Within r2SCAN meta-GGA, a freestanding nanowire (growth direction [101̄0], diameter 0.47 nm) of Al₃Ni₂ (P3̄m1) (9 atoms/cell, cell formula Al₅Ni₄, 300 K, I ∥ wire axis) (remark: not checked against measurements; partly reconstructed from the ideal cut; magnetic here, unlike the bulk, perhaps spuriously; functionals differ widely on its moments; its moments gain little, and may vanish with more k-points; very sensitive to the Fermi level) is found to have a ballistic conductance Gb with EF shifted by -0.2 eV of 2.37 G₀, a ballistic conductance Gb with EF shifted by -0.1 eV of 2.05 G₀, a ballistic conductance Gb with EF shifted by +0.1 eV of 2.66 G₀ and a ballistic conductance Gb with EF shifted by +0.2 eV of 2.96 G₀.